Compound	Space group	Case	Method	Remark	Result
TiN (100), bare	-	reaction MoCl5 → MoCl4* + Cl* at a full inhibitor layer of trichloro(propyl)silane (bound by Si(nPr)Cl3 → SiC3H7Cl2* + Cl*; 1.7 per nm²), less one molecule per cell,, A = 1.78 nm² per cell	optB88-vdW//r2SCAN+rVV10	not checked against measurements; an unconfirmed saddle; its electronic state is in doubt	energy of the transition state with respect to the separated reactants -4.38 eV; activation barrier from the adsorbed state 0.91 eV; TS energy on the inhibited surface relative to that on the uninhibited surface, each at its best site 0.69 eV
gas-phase reaction SiH2Br2 + H2O → SiH2Br(OH) + HBr	-	-	transition-state theory on ωB97M(2)//PBE0-D3(BJ)	not checked against measurements; the barrier from the reactants' complex may be much higher	log10 k_eff (s⁻¹) per molecule at 100 Pa co-reactant pressure and 200 °C -3.3; log10 k_eff (s⁻¹) per molecule at 100 Pa co-reactant pressure and 300 °C -2.3; log10 k_eff (s⁻¹) per molecule at 100 Pa co-reactant pressure and 400 °C -1.5
cubic RuAl	Pm-3m	V_Ru-V_Al divacancy	r2SCAN	not checked against measurements; its lowest form is 2 × Ru vacancy plus Ru on Al's site; uses lower magnetic states in which it wasn't relaxed	binding energy for 2 × Ru vacancy and Ru on Al's site (positive means attraction) 0.34 eV
m-HfO2	-	C_O–V_O center, charge 0, on the O site with 3 Hf at 2.04 to 2.14 Å and the O site with 4 Hf at 2.14 to 2.25 Å, atom: C with 4 Hf at 2.08 to 2.24 Å and 1 O at 2.69 Å, part of the defect	r2SCAN ΔSCF	such values missed their lab check	C 1s core-level shift with respect to the carbon interstitial in the +4 charge state -11.43 eV; initial-state C 1s binding-energy shift with respect to the C interstitial with charge +4 -9.89 eV; C 1s XPS shift due to final-state effects (referenced to interstitial carbon in the +4 charge state) -1.54 eV
SiH2Cl2 adsorbed on the bare (111) facet of Al	-	adsorbed as the whole molecule, 0.91 per square nanometre	rev-vdW-DF2	partly dissociated, with a bond stretched by over 18%; at best metastable, as a reacted form is lower in r2SCAN+rVV10	shortest bond from adsorbate Cl to surface Al 2.35 Å
silicon dangling bond back-bonded to three carbon atoms near the interface of Al2O3 with the (0001) face of 4H-SiC	-	0.8 Å into the 4H-SiC from interface 1, the Si face, (0001), of 4H-SiC against Al2O3, total charge 0, reaction: Si• + H2O → Si-OH + H	HISS	one path at one site in one model; an end point may not be fully relaxed; more than one step, with one saddle converged; not checked against measurements	forward barrier height 0.47 eV
unpassivated MgO(100) surface	-	etch step CF3I(g) → CF3 (on 2 Mg and 1 O) + I (on 2 Mg) (CF3I breaking its C-I bond), simulation cell of 1.41 nm²	transition-state theory on HSE06-D3(BJ)//r2SCAN+rVV10	not checked against measurements; a lower path may exist	log10(r/s⁻¹) for barrier crossing per vacant site from the gas at 1 Torr and 25 °C -31.3; log10(r/s⁻¹) for barrier crossing per vacant site from the gas at 1 Torr and 250 °C -17.3; log10(r/s⁻¹) for barrier crossing per vacant site from the gas at 1 Torr and 600 °C -9.6; log10 k (k in s⁻¹, reaction from the adsorbed state, 25 °C) -28.2; log10 k (k in s⁻¹, reaction from the adsorbed state, 250 °C) -10.7; log10 k (k in s⁻¹, reaction from the adsorbed state, 600 °C) -1.4
otherwise H-covered Si(001)-2×1	-	reaction SnCl4(g) → SnCl3* + Cl* (dissociative adsorption) at the two atoms of one dimer (bare Si and bare Si), 2.36 nm² cell	RPBE//r2SCAN+rVV10	not checked against measurements	reaction energy relative to the separated reactants -2.22 eV
C	Fd-3m	F on C's site, charge -1, spin 1, about C3v symmetry, nucleus: C with 4 C at 1.53 to 1.55 Å, 2.34 Å from the atom with the most spin, mean of 6 alike	r2SCAN on HSE06 geometries	in a test radical the isotropic part was over 25% off the all-electron value	isotropic ¹³C hyperfine coupling constant 15.2 MHz; ¹³C anisotropic hyperfine parameter b (A∥ = a + 2b) 1.60 MHz
SiCl4 on Ge(100)-(2×1) where every dimer carries one OH on one atom and one H on the other, the OH always on the same side of the row	-	adsorbed as the whole molecule, 0.78 per square nanometre	RPA+rSE@PBEsol//r2SCAN+rVV10	not checked against measurements; probably bound too strongly, as single excitations are large; at best metastable, as a reacted form is lower in r2SCAN+rVV10	E_ad (negative values indicate attraction to the surface) -0.56 eV
(111)-oriented rock-salt SrO/BaO superlattice	-	alternating layers 1 and 1 cation planes thick, mechanically free	LDA	not checked against measurements	energy relative to 0.5 rock-salt SrO + 0.5 rock-salt BaO 41.7 meV per formula unit
non-crystalline InGaZnO4 formed by cooling at 270 kelvin per picosecond	-	O atom (of a hydroxyl; neighbours Zn at 2.03 Å (which has 4 O), In at 2.21 Å (6 O), In at 2.62 Å (6 O); H at 0.978 Å; 0.98 Å from the defect) at an O vacancy holding two H (charge +2; as one H on metal and a hydroxyl; the missing O was bonded to 1 In, 1 Ga and 2 Zn; nearest metals Ga at 1.8 Å, Zn at 2.1 Å, In at 2.3 Å, Zn at 2.5 Å and Zn at 3.3 Å)	LAK on r2SCAN geometries	such values missed their lab check; a learned potential made the glass	C_Q (e²qQ/h) of ¹⁷O -4.47 MHz; asymmetry η_Q of the quadrupole coupling tensor 0.26
hydroxylated monoclinic ZrO2(-111), with 4.5 bridging OH per nm²	-	tricarbonyl(trimethylenemethane)ruthenium adsorbed on a full inhibitor layer of butanal (bound by butanal + H* → C4H9O*; 3.0 per nm²), 1.33 nm² cell	optB88-vdW//r2SCAN+rVV10	not checked against measurements	molecular E_ads, negative for exothermic adsorption -0.75 eV
the first transition state in the aqueous cleavage of the Ge-Si bond of Ge(SiH3)(OH)2-SiH3 (a cluster model of SiGe) by HF2⁻	-	1 further explicit water, etchant at 1 mol/L, associative path; at this point: Ge-F forms	B3LYP-D4/C-PCM	-	Ge-Si bond distance (bond to the leaving group) 2.401 Å; magnitude of the unstable-mode frequency 61 cm⁻¹; bond-forming Ge–F distance 2.635 Å; angle between the incoming and leaving groups at the reaction center 81 °
single gas-phase pair of neutral Sr and In atoms	-	unrestricted formalism, lowest electronic state obtained	scalar-relativistic LDA	unlike r2SCAN's	net unpaired electron count at an internuclear distance of 0.4 Å 1; net unpaired electron count at an internuclear distance of 2.8 Å 1
V_O defect in the interface region of a-Al2O3 on a-InGaZnO4	-	interface 2, depth 3.1 Å into a-Al2O3, 3 aluminum neighbors	HSE06	one site in one model	net spin magnetic moment in charge state +1 1 Bohr magnetons; shortest distance between Al atoms on opposite sides of the vacancy, charge state +1 2.88 Å; highest Hirshfeld atomic spin density, on Al, q = +1 0.35 Bohr magnetons
anatase (TiO2)	-	N_O, charge 0, spin 1/2, about C2v symmetry, nucleus: Ti with 5 O at 1.92 to 2.00 Å and 1 N at 1.98 Å, 1.98 Å from the atom with the most spin, mean of 2 alike	r2SCAN on HSE06 geometries	this charge is never the stable one	⁴⁷Ti quadrupolar coupling constant 14.7 MHz; atomic spin population (Voronoi partitioning) -0.022 electrons
Zn/Si co-doped zinc-blende AlN (16.7% Zn and 16.7% Si, as fractions of cation sites)	-	zero stress, one Al32Zn8Si8N48 special quasirandom structure (SQS)	PBEsol	not checked against measurements	lattice parameter a 4.370 Å
Mo (110), bare	-	reaction MoO2Cl2 → MoO2Cl* + Cl* at a full inhibitor layer of hexanethiol (bound by HexSH → C6H13* + S* + ½ H2; 2.6 per nm²), less one molecule per cell,, supercell area 1.54 nm², p_gas = 10 Pa	transition-state theory on rev-vdW-DF2//r2SCAN+rVV10	not checked against measurements; an upper limit; with estimated vibrations	log₁₀ of the net reaction rate per surface site (s⁻¹) at 250 °C, side reactions ignored 4.2; log₁₀ of the net reaction rate per surface site (s⁻¹) at 400 °C, side reactions ignored 4.2; log₁₀ of the net reaction rate per surface site (s⁻¹) at 550 °C, side reactions ignored 4.1
gas-phase dissociative ionization e⁻ + ZnMe(CH2Ph) → Zn(CH2Ph)⁺ + CH3 + 2 e⁻	-	-	r2SCAN-D4//ωB97X-D3(BJ)	not checked against measurements	0 K thermochemical limit for the reaction 9.55 eV
4-atom Cu cluster on α-SiO2(101) (cristobalite) with a surface F density of 4.9 nm⁻²	-	lowest-energy structure found, unreacted with the surface	HSE06+D3(BJ)//r2SCAN+rVV10	the same calculation in r2SCAN+rVV10 missed its lab check	energy per atom to break the cluster up completely into isolated adatoms on the surface 1.33 eV; mean adsorption energy per atom relative to free atoms (positive = exothermic) 1.55 eV; E_frag (2 + 2 atoms, fragments adsorbed) 1.47 eV
anatase TiO2 co-doped with 1 Nd substituting for Ti and 1 interstitial H per 8 formula units	-	lowest-energy configuration found, zero stress, space group P1, axes of the ideal anatase cell with a ≤ b	LDA	not checked against measurements	lattice parameter a 3.705 Å; unit-cell dimension b 3.707 Å; c lattice parameter 10.317 Å; volume per formula unit 35.41 Å^3; maximum angular distortion of the unit cell from 90° 2.0 °
Mn adatom on a free-standing 1H-TaS2 monolayer with a V_S2 column vacancy (top and bottom S of the same column missing)	-	-	RPBE on rev-vdW-DF2 geometries	the same calculation in r2SCAN+rVV10 missed its lab check	E_b at the lowest-energy site, relative to the free atom (positive = bound) 2.92 eV; relative energy of the permeation transition state (reference: isolated atom) -0.79 eV; energy of the most strongly bound site measured from the adatom state on the pristine sheet 0.07 eV; energy at the through-sheet saddle point with respect to an adatom on the defect-free sheet 2.20 eV
the reaction SiClN(CH3)2* → N(CH3)2* + SiCl* on Si-terminated MnP-type RhSi(011) (axes b < a < c)	-	-	harmonic transition-state theory on optB88-vdW//rev-vdW-DF2	the same calculation in rev-vdW-DF2 missed its lab check on barriers; a lower minimum than the products' lies just after the saddle	common logarithm of the rate constant of the back reaction in s⁻¹ per site, at 300 °C and unit coverages 11.4
O-doped Ru(10-10) (one substitutional O in the topmost layer)	-	O moves off-site on relaxation	r2SCAN+rVV10 on rescaled rev-vdW-DF2 geometries	the same calculation in rev-vdW-DF2 missed its lab check on pure metals; metastable, as the impurity lies lower away from the site	substitution energy ΔE_sub (O reservoir: H2O gas minus H2, Ru reservoir: solid Ru) 0.79 eV; ΔE_seg (this site minus the equivalent site at 4.6 Å depth) -3.01 eV
dissociation of H2CO3 into H⁺ and HCO3⁻ in aqueous solution	-	ligand, in any protonation state: carbonate	DLPNO-CCSD(T)/CBS//B3LYP-D4 plus ωB97M-V/SMD solvation with no outer waters and a literature proton hydration energy	the same calculation in ωB97M-V/SMD missed its lab check; the method's mean absolute error on like measurements is 3.2 log units	−log₁₀ K_a (T = 25 °C) 4.2
Ta-site Pd in amorphous Ta36Si14N50	-	arithmetic mean over sites	r2SCAN	not checked against measurements; a learned potential made the glass; the glass settled further at some sites; some hops differ from the host atom's; only 1 site gave a value; sites were chosen for an easy hop of the host's atom	binding energy to a neighboring Ta vacancy (positive = attractive) -0.98 eV; vacancy-hop activation energy relative to Ta self-diffusion (migration barrier difference minus binding energy) 0.33 eV
a-Ta2O5 (4.7 OH/nm²)	-	reaction Ru(C6H6)(chd) → Ru(C6H6)* + chd (Ru(C6H6)(chd) = (benzene)(1,3-cyclohexadiene)ruthenium), supercell area 1.27 nm², p_gas = 10 Pa	transition-state theory on HSE06-D3(BJ)//r2SCAN+rVV10	r2SCAN+rVV10 missed its lab check on sticking probabilities; a lower path may exist; one patch of a glass that a learned potential made; the saddle may be that of another motion; the slab has a lower form; with estimated vibrations	log10[k(250 °C)/s⁻¹] for the adsorbed precursor state reacting -10.5
hexagonal ZnO	P6_3mc	wurtzite phase, under pure shear stress on the (10-10) plane in the [0001] direction	PBEsol	the same calculation in r2SCAN missed its lab check; in r2SCAN an instability sets in before the peak	τ_ideal (true shear stress, first peak) 11.1 GPa
non-crystalline In–Ga–Zn oxide with [In]:[Ga]:[Zn] = 1:1:4	-	O atom (bonded to 3 In and 1 Zn; 2.98 Å from the defect) at an O vacancy holding one H (charge +1; as H on metal; the missing O was bonded to 4 Zn; nearest metals Zn at 2.0 Å, Zn at 2.0 Å, Zn at 2.0 Å, Zn at 3.0 Å and Zn at 3.4 Å)	HSE06 on r2SCAN geometries	such values missed their lab check; a learned potential made the glass	C_Q (e²qQ/h) of ¹⁷O 2.84 MHz
gaseous Ta(SH)4	-	name: tetrakis(sulfanyl)tantalum	ωB97X-D3(BJ)	-	energy of zero-point vibrations 0.999 eV
bare α-Al2O3(0001)	-	etch step *AlF + HF(g) → *AlF-F + H (on 1 O) (HF splitting its H-F bond; once the site has reacted with 1 HF), 1.37 nm² cell	HSE06-D3(BJ)//r2SCAN+rVV10	not checked against measurements	E_ads of the reactant prior to reaction (more negative = stronger binding) -0.64 eV; reaction energy from the separated reactants to the product -0.33 eV; overall reaction energy of the same dissociative step from non-interacting reactants to the most stable final state found (which may not be bonded as written) -0.73 eV